rev-vdW-DF2 predicts that Nb5P6 [P63/mcm, No. 193] has a density of electronic states g(E) within roughly 0.4 eV on either side of the Fermi level of 0.448 states/eV per atom. optB88-vdW gives NbSnS3Se [P3m1] a density of electronic states g(E) within roughly 0.2 eV on either side of the Fermi level of 0.514 states/eV per atom. GLLB-SC gives a 2D slab of ordered Zn0.5Cd0.5PS3 (under an in-plane biaxial strain of +2%) an orientationally averaged effective hole mass (harmonic average) of 0.829 m₀. PBEsol+SOC predicts that a sheet of WSe2 has an ionization potential of 4.90 eV. MACE-MPA-0 (machine-learned potential) gives MoSnSi [P3212, No. 153] ((0001) plane strained biaxially by -3%, remaining dimensions unchanged) a softest optical mode frequency at q = 0 (negative if unstable) of 88.31 cm⁻¹. DFT-PBE gives InB4N5 [R3m, No. 160] an atomic volume of 7.8 A^3/atom. MACE-MPA-0 (machine-learned potential) gives Ba2BiNbO6 [P4/mmm] (remark: without LO-TO splitting) a highest phonon wavenumber at q = 0 (without LO–TO splitting) of 672 cm⁻¹. PBE+U+D3 gives CuAsO [Pnma, No. 62] a density of electronic states g(E) within roughly 0.4 eV on either side of the Fermi level of 0.066 states/eV per atom. DFT-PBE predicts that CaRuO2S [P4/mmm, No. 123] has a density of electronic states g(E) within roughly 0.2 eV on either side of the Fermi level of 0.557 states/eV per atom. DFT-PBE gives ZrRuNiSi2 [I-4m2, No. 119] a unit-cell parameter a of 3.835 Å, a c lattice constant of 9.991 Å, a density of 6.940 g cm⁻³ and an average nearest-neighbor distance of 2.457 Å. DFT (r2SCAN) predicts that Na6ZnSn2 [C2/m, No. 12] has a minimum first-shell coordination distance d_min of Zn of 2.561 Å and a longest Zn–neighbour distance in the first coordination sphere of 2.561 Å. MACE-MPA-0 (machine-learned potential) predicts that CoPtNi2 [P4mm] has a shear modulus (VRH average) of 99.24 GPa, an aggregate Young's modulus Y (VRH) of 258.7 GPa, a C11 of 376.1 GPa, a C12 of 107.8 GPa, a C13 of 179.5 GPa and a C33 of 290.2 GPa. PW91 predicts that ZrHfO4 [P-4m2] has an atomic volume of 11.5 A^3/atom. MACE-MPA-0 (machine-learned potential) predicts that RhPtCo3Al10 [Pm] has a compression modulus of 135 GPa. DFT-PBE gives HfWO4 [P21] (+1.2% uniaxial strain along [100]) a strain energy of 1.135 meV atom⁻¹ and a tension-positive uniaxial stress of 2.919 GPa. DFT-PBE predicts that NbZrO4 [Pc, No. 7] has a mean distance d_avg of the 7 nearest atoms from the Nb site of 2.118 Å.